DFT results

a-HfO2-BaO-La2O3-Al2O3 (molar ratio 40.2:37.8:18.3:3.7)
functional: DFT-r2SCAN
remark: a learned potential made the glass
zero-frequency dielectric constant: 17.6

a-SiO2-Al2O3-CaO (molar ratio 76.7:16.3:7)
functional: DFT-r2SCAN
remark: a learned potential made the glass
zero-frequency dielectric constant: 4.81

a-In2O3-SnO2-ZnO-HfO2 (molar ratio 26.6:45.6:16.5:11.4)
functional: DFT-r2SCAN
remark: a learned potential made the glass
zero-frequency dielectric constant: 15.1

a-Sb49S41Se10
functional: DFT-r2SCAN
remark: a learned potential made the glass
zero-frequency dielectric constant: 26.1

a-TiO2-Al2O3 (molar ratio 70.1:29.9)
functional: DFT-r2SCAN
remark: a learned potential made the glass
zero-frequency dielectric constant: 20.5

a-Al2O3-SnO2-In2O3-Ga2O3 (molar ratio 26.7:47.3:15.3:10.7)
functional: DFT-r2SCAN
remark: a learned potential made the glass
zero-frequency dielectric constant: 11.5

amorphous Ta40Nb30Ti23Zr7 oxide
functional: DFT-r2SCAN
remark: a learned potential made the glass
zero-frequency dielectric constant: 22.5

a-ZrO2-La2O3-Y2O3-BaO (molar ratio 60.6:19.4:9.7:10.3)
functional: DFT-r2SCAN
remark: a learned potential made the glass
zero-frequency dielectric constant: 22.4